Calculated properties

compound	case	method	remark	mean energy of the lowest majority-spin Ti d level in the conduction band (above the valence band edge) [eV]	bottom of the lowest majority-spin Ti d level in the conduction band (above the valence band edge) [eV]	top of the lowest majority-spin Ti d level in the conduction band (above the valence band edge) [eV]	lowest majority-spin Ti d-level occupancy in the CB [%]	share on Ti of the lowest majority-spin Ti d level in the conduction band [%]
monoclinic Ga2O3 (β phase, C2/m) with a substitutional Ti density of 9.5×10²⁰/cm³ (2.5% of the Ga lattice sites)	periodic array of neutral dopants, site beside 6 O, at the undoped r2SCAN lattice, no spin-orbit coupling	r2SCAN meta-GGA	not checked against measurements; dopant states pin the Fermi level, so the carrier count is an estimate	3.37	3.36	3.37	93	88
β-Ga2O3 (space group C2/m) doped with 1.6×10²¹ cm⁻³ Ti (4.17% substitution on the Ga sublattice)	periodic array of neutral dopants, site beside 6 O, at the undoped r2SCAN lattice, site symmetry m, no spin-orbit coupling	TASK on r2SCAN geometries	not checked against measurements	5.10	4.95	5.27	0.0	85